First-principles data

Compound, Space group, System, Functional, Result
Ga₃Al₂N₄P, "R3m, rhombohedral", under uniaxial strain of +1.2% in the [0001] direction, DFT-PBEsol, "near-Fermi-level density of states (DOS, window half-width ≈ 0.2 eV) 0.097 states/eV per atom; elastic strain energy 1.780 meV atom⁻¹; longitudinal stress in uniaxial tension (+) or compression (−) 3.465 GPa"
Ti2C, P-3m1, -, DFT-r2SCAN, "near-Fermi-level density of states (DOS, window half-width ≈ 0.2 eV) 0.711 states/eV per atom; avg. Fermi velocity vF 2.707 10⁵ m/s; VRH shear modulus G 56.81 GPa; isotropic Young's modulus in the Voigt–Reuss–Hill (VRH) scheme 150.6 GPa; elastic stiffness coefficient c11 360.9 GPa; elastic stiffness coefficient c12 67.98 GPa"